DFT results

* Ca2Mg4Zn, (0001)-oriented slab, ≈15-Å-thick layer with the outermost Mg substituted by Cd, indices in the ordered crystal's lattice basis: PBEsol WF 3.98 eV
* RuCo4Rh4 (Cm): MACE-MPA-0 (machine-learned potential) transverse acoustic velocity vT in polycrystalline form 3.387 km/s, Debye characteristic temperature from elastic data 478.1 K
* Ca6VO8 (I4/mmm): PBEsol unit-cell parameter a 6.599 Å, c-axis lattice parameter 9.333 Å
* 2H-molybdenum diselenide, Sn at the Mo position (Sn_Mo), substituted fraction x = 1/8: MACE-MPA-0+D3(BJ) (machine-learned potential) substitution energy 3.49 eV
* RaAs3 (C2/m), Cs at the Ra position (Cs_Ra), substituted fraction x = 1/8: PBEsol density of states within about 0.4 eV of the Fermi energy 0.138 states/eV per atom
* NiPS (Pca21), neutral S vacancy, 24-atom cell, from the pure elements: PET-OMat-S (machine-learned potential) formation energy 1.58 eV
* Rb2NaRhCl6(11-20) slab (P-3m1), 10.4 Å thick layer: HSEsol EA 3.86 eV
* SrRh6SbAs3 (P-6m2), neutral As antisite on the Rh site (As_Rh) (4-fold site), relative to the pure elements, supercell of 33 atoms: r²SCAN+SOC (remark: doubtful: it includes the strain energy of another functional's geometry) formation energy 2.57 eV
* NpOSe (P4/nmm): LDA+U max. atomic spin moment ms 2.884 μB
* TaCr3S8 (R-3m), neutral missing S atom (V_S) (next to 3 Cr), relative to the pure elements, supercell of 24 atoms: AM05 (remark: doubtful: it includes the strain energy of another functional's geometry) formation energy 1.10 eV
* In2Sn7(10-10) slab (P-31m), 14.8 Å thick layer: r²SCAN WF 4.08 eV
* ZrV2B2 (I4/mmm), Ta at the vanadium position (Ta_V), substituted fraction x = 1/10: PET-MAD-S 1.6 (machine-learned potential) substitution energy 0.62 eV
* BaCuAgO2 (C2/c): PBEsol E_mix (ref. BaAg2O2 and BaCu2O2, both I41/amd) -10.26 meV per atom
* Hf3Te (P1), S at the Te position (S_Te), substituted fraction x = 1/8: GAM (remark: doubtful: it includes the strain energy of another functional's geometry) substitution energy -0.77 eV
* Sr2Zr3O8(110) slab (C2/m), 16.9 Å thick layer: BEEF-vdW (remark: doubtful: it includes the strain energy of another functional's geometry) surface energy per unit area 0.96 J m-2
* Pd6AuZn2, (010)-oriented slab, film thickness ca. 11 Å, Miller indices {001} in the underlying tetragonal lattice, Cu substitution at the outermost Pd positions: HISS WF 4.24 eV